First-principles data

Formula  Symmetry  Theory  Result
CuAlTeS  I212121  DFT (r2SCAN)  electron density of states mass 0.26 m_e; effective density of conduction states at 300 K 3.3e+18 per cm³; distance to the next conduction band 1.46 eV; hole mass 0.90 m_e; hole density of states mass 1.2 m_e; effective density of valence states at 300 K 3.5e+19 per cm³
ZrTiCSb  P-3m1  DFT (r2SCAN)  unscreened plasma energy of free electrons 4.47 eV; least unscreened plasma energy over polarisations 3.56 eV; lowest plasmon 18.74 eV; plasmonic quality −ε1/ε2 at 633 nm 0.09; sunlight absorbed by an opaque piece 43 %; daylight through a 10 nm film 30 %